First-principles data

When trigonal GaAlNP [P3m1] is calculated with GGA-PBEsol (remark: doubtful), the Hill-averaged shear modulus GH is 54.53 GPa, the E_VRH is 140.4 GPa, the C11 is 170.6 GPa, the C12 is 76.03 GPa, the C13 is 61.10 GPa and the C33 is 267.9 GPa.
We ran LDA on rhombohedral GeBiSbTe4 [R3m] and found that its V/N is 30.5 Å3/atom.
We ran SevenNet-0 (machine-learned potential) on orthorhombic In3PAs2 [C222_1] and found that its Debye temperature from elastic constants is 214.1 K.
When a slab model of the (100) surface of PdNi (about 13 Å thick ({111} on the underlying cubic axes)) is calculated with GGA-PBEsol, the density of electronic states g(E) within roughly 0.2 eV on either side of the Fermi level is 1.620 states/eV per atom, the spin polarization ratio near the Fermi energy is -77.78 % and the highest spin magnetic moment among all atomic sites is 0.853 μ_B.
When a neutral Sb interstitial in Ga2AlBSb4 [R3m] (32-atom cell, from the pure elements) is calculated with GGA-PBEsol, the ΔEf is 2.47 eV.
We ran GGA-PBEsol on an orthorhombic ordered Zr0.5Ti0.5Si(010) slab [Pmc2_1] (5.1 Å film) and found that its work function is 3.98 eV.
When a neutral Sb-on-Al antisite in InAlNSb [P3m1] (36-atom cell) is calculated with vdW-DF-C09, the density of electronic states g(E) within roughly 0.4 eV on either side of the Fermi level is 0.258 states/eV per atom.
We ran GGA-PBEsol on a trigonal ordered In0.5Ga0.5N(11-20) slab [P3m1] (5.0 Å film) and found that its avg. NN distance rNN is 1.939 angstrom, its film thickness measured between the outermost atomic centers is 3.606 angstrom and its smallest interatomic separation is 1.848 angstrom.
When a neutral Va(C) center (site 1 of 2) in graphite (C) [P6_3/mmc] (36-atom cell) is calculated with LDA (remark: doubtful: the moment doesn't fit the electron count, so bands are partly filled on this k-mesh), the calculated ε(lowest unoccupied) − ε(highest occupied) is 0.000 eV.
When monoclinic Ni3PtGeSi3 [Pm] is calculated with GGA-PBE, the mass per unit volume is 8.167 g/cc, the avg. NN distance rNN is 2.344 angstrom, the a-axis length is 5.325 angstrom, the b-axis lattice constant is 3.460 angstrom, the unit-cell edge length c is 5.826 angstrom and the interaxial angle β in the conventional cell is 90.12 deg.
We ran GGA-PBE on Pb substituting for Ag in AgAlSe2 [I212121] (under -1.5% of biaxial strain in the (100) plane, 1 in 8) and found that its substitution energy E_sub is 1.42 eV.
When an orthorhombic NbMo2(100) slab [Fmmm] (4.8 Å film) is calculated with GGA-PBEsol, the density of electronic states g(E) within roughly 0.2 eV on either side of the Fermi level is 1.452 states/eV per atom.
We ran MACE-MPA-0 (machine-learned potential) on orthorhombic MgCdZn6O8 [Imm2] and found that its E_form is -1.63 eV atom⁻¹.
When a L12 NiAu3(111) slab (6.8 Å film) is calculated with GGA-PBEsol, the surface energy γ is 1.16 J/m².
When a Zn(Pd) center in NiAs-type PdSb (1 in 16) is calculated with r²SCAN (remark: doubtful: it includes the strain energy of another functional's geometry), the substitution energy E_sub is 0.86 eV.
When a trigonal Ge2SiC(11-20) slab [P3m1] (5.3 Å film) is calculated with GGA-PBEsol, the surface energy γ is 0.71 J/m².